Compound; System; Functional; Highest single-atom vibrational wavenumber with all other atoms frozen [1/cm]
wurtzite aluminium nitride; nitrogen-on-aluminum antisite defect (NAl), charge +1, Cs symmetry, atom: the defect's N, with 3 N as neighbours; RPBE at r2SCAN's lattice; 659